First-principles data

When Hf7Sr2O16 [R-3, No. 148] (face: (1 1 12)) is calculated with r²SCAN+rVV10, the area fraction of {1 1 12} facets in the Wulff shape is 0.00 %.